Calculated properties

Within TM, AlB2-type ScB₂ is found to have a formation energy per atom of -0.9 eV atom⁻¹. In the lab, it shows a formation enthalpy of -307 kJ/mol, or -1.061 eV/atom (AlB2 type, solution calorimetry).

Within r2SCAN+D3(BJ)-ATM, BeMg₂ZnTe₄ (P4̄2m) is found to have a formation energy per atom of -0.7 eV atom⁻¹.